Calculated properties

At the r²SCAN+rVV10 level, Li2ReCl6 (space group R-3) shows an electrons per atom (filled shells, Re 5d) of 4.9, a band centre from the valence band top (filled shells, Re 5d) of -3.04 eV, an electrons per atom (filled shells, Cl 3p) of 5.4 and a band centre from the valence band top (filled shells, Cl 3p) of -2.89 eV.
According to r2SCAN, Ba3SbO6 (space group P21/c) has an electrons per atom (filled shells, O 2p) of 5.2 and a band centre from the Fermi level (filled shells, O 2p) of -1.48 eV.